CaPtH4 (space group Immm, no. 71) was studied in LDA, where its heat of formation equals -0.6 eV atom⁻¹.
Within vdW-DF-cx, In2AsPSe8 (space group P1, no. 1) is found to have a heat of formation of -0.2 eV atom⁻¹.
In4AlAs4Sb (space group R3m, no. 160) was studied in PET-MAD-S 1.6+D3(BJ) (machine-learned potential), where its heat of formation equals -0.3 eV atom⁻¹.
orthorhombic magnesium germanium nitride (space group Pna2_1, no. 33) was studied in r²SCAN+D3(BJ)-ATM (remark: doubtful: it includes the strain energy of another functional's geometry), where its heat of formation equals -0.8 eV atom⁻¹.
Within PET-MAD-S 1.6 (machine-learned potential), Ga2AlPSb2 (space group I-4m2, no. 119) is found to have a heat of formation of -0.3 eV atom⁻¹.
In2Au2Pd (space group P-3m1) was studied in PBEsol, where its heat of formation equals -0.2 eV atom⁻¹.
Within PET-OMat-S (machine-learned potential), NiAl4Ge (space group P4/mmm, no. 123) is found to have a heat of formation of -0.2 eV atom⁻¹.
TiRhCu4 (space group F-43m, no. 216) was studied in SCAN, where its heat of formation equals -0.2 eV atom⁻¹.
Within PBEsol, K2CsOI (space group P4/mmm, no. 123) is found to have a heat of formation of -1.3 eV atom⁻¹.
Within r²SCAN+D3(BJ), YScInGaN4 (space group Pm, no. 6) is found to have a heat of formation of -1.0 eV atom⁻¹.
Within rSCAN, K2NaBr3 (space group Immm, no. 71) (remark: doubtful: it includes the strain energy of another functional's geometry) is found to have a heat of formation of -2.0 eV atom⁻¹.
Within r2SCAN, Hf3TeSe5 (space group P31m, no. 157) (remark: doubtful: it includes the strain energy of another functional's geometry) is found to have a heat of formation of -1.5 eV atom⁻¹.